Calculated properties

Calculations on a recoiling Sb atom in Sb₂Te₃ (antimony telluride) (tetradymite-type host, struck atom bonded to 6 Te, 140-atom supercell, 0 K, lattice from r2SCAN+rVV10, kick about 3° from [000-1], 49° from a neighbour bond, straight-line path 2.3 Å from the Sb atom 4.0 Å ahead, one MD trajectory after a 5.76 eV recoil) with r2SCAN molecular dynamics yield a distance of the primary knock-on atom (PKA) from its initial position at 8.04 fs of 0.24 Å, a distance of the primary knock-on atom (PKA) from its initial position at 11.76 fs of 0.35 Å, a distance of the primary knock-on atom (PKA) from its initial position at 15.55 fs of 0.46 Å, a distance of the primary knock-on atom (PKA) from its initial position at 23.35 fs of 0.69 Å, a distance of the primary knock-on atom (PKA) from its initial position at 35.91 fs of 1.02 Å and a distance of the primary knock-on atom (PKA) from its initial position at 50.48 fs of 1.34 Å. Calculations on a polar Pca2_1 HfO₂(001) slab between the Ti faces of two TiN(111) electrodes shorted together (8 cation planes thick, rock-salt TiN strained to fit the film, abrupt single-domain model, polarization counted from cubic fluorite, polarized from bottom to top, with one O moved from the film's outermost layer into the electrode at the top interface, one per 79 Å², neutral cell) with r2SCAN+rVV10 (remark: not checked against measurements; an electrode reconstructed; the defect may be spread over several sites) yield a defect-induced Bader electron gain of the bottom electrode's own atoms of 0.09, an electron donation from the defect to the top electrode (TE) atoms by Bader partitioning of -0.20, a Bader partial charge of the migrated O of -1.47 e and an insertion depth of the moved O relative to the first metal plane of the electrode of 1.19 Å. Calculations on a Si atom (in CH3Si; bonded to C, and to 4 Mo of the surface) of reacted SiMeCl3 (split into CH3Si (on Mo) and 3 × Cl (on Mo)) on bare Mo(110) slab (surface coverage 0.89 nm⁻²) with RPBE ΔSCF on r2SCAN+rVV10 geometries (remark: not checked against measurements; other products may be lower) yield a core-level Si 2p3/2 binding-energy shift (relative to Si bonded to C and 3 Cl in gaseous SiMeCl3, after adding the adsorbate-free surface's work function) of -5.66 eV. With PBE0-D3(BJ)//ωB97X-D3(BJ), we obtain for the product complex of the gas-phase protolysis W((CH3)3CN)2(N(CH3)2)2 + HCOOH → W((CH3)3CN)2(N(CH3)2)(HCOO) + HN(CH3)2 (singlet state) (remark: not checked against measurements) a H − H(separated reactants) at 298 K of -98.5 kJ mol⁻¹. With r2SCAN on r2SCAN+rVV10 geometries, we obtain for a C atom (bonded to 2 H, C and Si) of intact adsorbed (3-aminopropyl)triethoxysilane on amorphous SiO₂ after drying, with 1.4 free OH/nm² and exposed, strained Si centers (surface coverage 0.69 nm⁻²) (remark: one small patch, and a learned potential made the glass; the surface is metastable, as it has a lower form) an initial-state Bader charge of C (no core hole) of -0.75 e, a net Bader charge of the core-ionized carbon atom, core-hole charge included of -1.41 e and an increase in the adsorbate's Bader electron population with the core hole (an overestimate of the charge transfer) of 0.08. Calculations on the transition state in the aqueous cleavage of the Ge-Si bond of GeH2(OH)-SiH3 (a cluster model of SiGe) by HF2⁻ with NH4⁺ (3 further explicit waters, etchant at 1 mol/L, its parts already together, direct path with no adduct; at this point: Ge-F forms, Ge-Si breaks and H transfer) with ωB97M-V/SMD//B3LYP-D4 yield a Ge-Si Wiberg bond order (bond to the leaving group) of 0.26, a net atomic charge of the germanium centre from intrinsic atomic orbitals of 1.13 e, a charge of the departing Si atom in the intrinsic atomic orbital basis of -0.07 e and a Ge-F Wiberg bond order (forming bond) of 0.50. With rev-vdW-DF2, we obtain for an ordered monolayer of the phosphonic acid C10H6F17O3P (R-PO(OH)2 → RPO3H* + ½ H2, R = 1H,1H,2H,2H-perfluorodecyl) on bare WC(0001), ending in W (3.42 molecules per square nanometre, with 1 in the computational cell) a number of gauche defects in the tails of 0 per cell, an avg. no. of bonds to substrate of 3 per molecule and an average O–W bond length (molecule–surface) of 2.26 Å. Calculations on an ordered monolayer of the thiol C11H22S (R-SH → RS* + ½ H2, R = undec-10-enyl) on adsorbate-free Al(111) surface (4.84 molecules per square nanometre, with 1 in the computational cell) with BEEF-vdW on rev-vdW-DF2 geometries (remark: not checked against measurements) yield a WF of the uncoated surface of 4.32 eV. Calculations on B at an interstitial site (Bᵢ) in Ta (tantalum) [Im-3m] (lowest-energy site, B coordinated by 6 Ta, B from B₂H₆ with H₂ released) with RPBE on rescaled r2SCAN geometries (remark: the same calculation in r2SCAN missed its lab check on heats of solution) yield a solution energy E_sol excluding zero-point energy of 0.12 eV and a solution energy including r2SCAN zero-point energy of -0.18 eV. With r2SCAN, we obtain for MgZnO2 (Pmc21) with Ga on 12.5% of the Zn sites (2.6×10²¹ cm⁻³) (ordered alloy, periodic array of neutral dopants, at the undoped r2SCAN lattice, no spin-orbit coupling) (remark: the same calculation in HSE06 missed its lab check) a theoretical E_g(doped) − E_g(undoped), taken between host-like band edges of -0.098 eV. With CCSD(T)//ωB97X-D3(BJ), we obtain for the gas-phase dissociative ionization e⁻ + Se(NH2)(OtBu) → Se(NH2)⁺ + OtBu + 2 e⁻ (remark: not checked against measurements) a thermochemical threshold at 0 K of 10.88 eV. Calculations on Re interstitial inside the layer of free-standing monolayer 2H-WSe₂ with r2SCAN+rVV10+SOC (remark: the same atoms are lower as another defect; its charges may be different centres; such values missed their lab check) yield a (+2/+1) double donor level above the valence band of -0.65 eV, a (+2/+1) double donor level below the conduction band of 2.06 eV, a (+2/+1) transition level referenced to vacuum of -5.74 eV, a (+1/0) donor level above the valence band of 0.32 eV, a (+1/0) donor level below the conduction band of 1.09 eV and a (+1/0) transition level referenced to vacuum of -4.77 eV. Calculations on a lone Cu adatom at a square-microfaceted A step on Pd(111) with transition-state theory on r2SCAN+rVV10 with PBEsol's prefactor (remark: this method missed its lab check on barriers; the slab's magnetism may be an artefact) yield an interlayer mass-transport rate per path, hopping mechanism, downward, at 25 °C of 1300 s⁻¹, an interlayer mass-transport rate per path, hopping mechanism, downward, at 100 °C of 94000 s⁻¹, an interlayer mass-transport rate per path, hopping mechanism, downward, at 250 °C of 1.3e+07 s⁻¹ and an interlayer mass-transport rate per path, hopping mechanism, downward, at 400 °C of 1.9e+08 s⁻¹. With LAK on r2SCAN geometries, we obtain for a Zn atom (neighbours O at 1.93, 1.94, 1.97 and 2.09 Å; nearest metal Zn at 2.97 Å; 2.36 Å from the defect) at interstitial H (charge +1; as a hydroxyl; nearest metals Zn at 2.4 Å, Zn at 2.6 Å, Zn at 2.6 Å, Zn at 2.8 Å and Zn at 2.9 Å) in amorphous indium zinc oxide with an atomic In:Zn ratio of 1:5 (remark: such values missed their lab check; a learned potential made the glass; includes a lasting rearrangement of the glass) a ⁶⁷Zn C_Q of 20.3 MHz and a η_Q of 0.22. Calculations on a Ga atom (bonded to 4 O; to 5 O without the defect; 2.11 Å from the defect) at an O vacancy (charge +2; the missing O was bonded to 1 Ga and 3 Zn; nearest metals Ga at 2.1 Å, Zn at 2.4 Å, Zn at 2.4 Å, Zn at 2.6 Å and Zn at 3.3 Å) in amorphous gallium zinc oxide with an atomic Ga:Zn ratio of 1:2 with LAK on r2SCAN geometries (remark: such values missed their lab check; a learned potential made the glass; includes a lasting rearrangement of the glass) yield a C_Q(⁷¹Ga) of 22.8 MHz. With harmonic transition-state theory on r2SCAN+rVV10//rev-vdW-DF2, we obtain for the decomposition of surface-bound CHCHCCH(O)CH₂CH₂CCH to surface-bound CHCHCCH(O)CH₂CH₂CC and hydrogen adatom on Rh(100) (remark: the same calculation in rev-vdW-DF2 missed its lab check on barriers) a log10 of the rate constant of the forward reaction in s⁻¹ at 200 °C of 7.4, a log10 of the rate constant of the forward reaction in s⁻¹ at 300 °C of 8.5, a log10 of the rate constant of the forward reaction in s⁻¹ at 400 °C of 9.3 and a log10 of the reverse rate constant in s⁻¹ at 300 °C, per site at unit coverages of 5.9. With PW6B95-D3(BJ)//ωB97X-D3(BJ), we obtain for the gas-phase ligand exchange Sc(Me-amd)Cp2 + Si2H6 → ScHCp2 + CH3NC(CH3)N(CH3)SiH2SiH3 (Me-amd: N,N'-dimethylacetamidinate) (remark: not checked against measurements) a TS enthalpy at 298 K relative to separated reactants (singlet pathway, step 2 of 2) of 49.6 kJ mol⁻¹. With PBEsol ΔSCF on r2SCAN+rVV10 geometries, we obtain for a C atom (in C2H3O; bonded to 3 H and C) of reacted acetic acid (split into C2H3O (on Ti) and OH (on Ti)) on bare Ti(0001) slab (surface coverage 0.84 nm⁻²) (remark: its lab check passed, but had no case like this; other products may be lower) an E_B(C 1s) (E_F = 0, calibrated to one experimental line) of 285.03 eV. With HSE06 on r2SCAN geometries, we obtain for a Ga atom (bonded to 4 O; 2.63 Å from the defect) at an O vacancy (charge 0; the missing O was bonded to 2 Ga and 1 Zn; nearest metals Ga at 1.6 Å, Zn at 1.7 Å, Ga at 2.2 Å, Ga at 2.6 Å and In at 3.3 Å) in amorphous oxide with a metal composition of In:Ga:Zn = 1:4:1 (remark: such values missed their lab check; a learned potential made the glass) a C_Q(⁷¹Ga) of -18.3 MHz. Calculations on the band of the Si-Cl stretch of Cl bonded to Si (mixed with the motion of the slab's own bonds; 3 modes per cell) at the reacting site after the step SiH2Cl2(g) → SiH2Cl* + Cl* (at two bonded surface atoms (bare Si and bare Si)) on otherwise H-covered Si(110) (1.3 nm² cell) with r2SCAN+rVV10 (remark: the product may have lower forms) yield an ω_harm (lowest mode of the band) of 491 cm⁻¹, a highest harmonic frequency in the band of 544 cm⁻¹, an ω_harm for an E-field along the surface normal of 542 cm⁻¹ and a harmonic IR band position for light polarized parallel to the surface of 528 cm⁻¹. Calculations on the aqueous cleavage of the Si-N bond of Si(NHSiH3)2(OH)-NHSiH3 (a cluster model of silicon nitride) by acetic acid (3 further explicit waters, etchant at 1 mol/L, associative path) with ωB97M-V/SMD//B3LYP-D4 (remark: this method missed its lab check) yield an electronic energy of the pre-reaction complex with respect to the separated reactants of -40.2 kJ mol⁻¹, a relative electronic energy of TS1 (Si–O bond forming, separated reactants = 0) of -16.0 kJ mol⁻¹, a ΔE_el(separated reactants → intermediate adduct) of -59.2 kJ mol⁻¹, an electronic energy ΔE of the second TS (rupture of the Si–N bond) measured from the separated reactants of -32.8 kJ mol⁻¹ and a product complex (PC) electronic energy relative to infinitely separated reactants of -55.0 kJ mol⁻¹. With RPBE//rev-vdW-DF2, we obtain for OH adsorbed on Ir(211) precovered with 1.6 (MeCp) per nm² (1.82 nm² cell) (remark: the same calculation in rev-vdW-DF2 missed its lab check on clean surfaces) a formation energy with H₂O(g) and H₂(g) as reference states of -0.21 eV. Calculations on Si–Ge bond cleavage in Si(GeH₃)(OH)₂-GeH₃ (a cluster model of SiGe) by HF₂⁻ in aqueous solution (associative attack at 1 molar etchant, with 6 more water molecules included explicitly) with ωB97M-V/C-PCM//B3LYP-D4 (remark: this method missed its lab check) yield a Gibbs free energy of the reactant complex relative to the separated reactants at 25 °C of 20.3 kJ mol⁻¹, a Gibbs free energy change at 25 °C from the separated reactants to transition state 1 (Si-F bond-forming step) of 45.2 kJ mol⁻¹, a free-energy difference at 25 °C (first intermediate, an adduct, minus separated reactants) of 20.6 kJ mol⁻¹, a ΔG of TS2 vs. separated reactants (Si–Ge cleavage, 25 °C) of 34.3 kJ mol⁻¹, a Gibbs free energy change at 25 °C from the separated reactants to the second intermediate, with the bond broken and a new group bonded to the central atom of 9.1 kJ mol⁻¹ and a Gibbs free energy change at 25 °C from the isolated reactants to the third transition state (transfer of hydrogen) of 17.0 kJ mol⁻¹. With transition-state theory on r2SCAN+rVV10, we obtain for a single Ru adatom at an A step (with a square microfacet) of Re(0001) (remark: this method missed its lab check on barriers) a terrace hopping rate per path at 25 °C of 360 s⁻¹, a terrace hopping rate per path at 100 °C of 38000 s⁻¹, a terrace hopping rate per path at 250 °C of 7.8e+06 s⁻¹ and a terrace hopping rate per path at 400 °C of 1.5e+08 s⁻¹.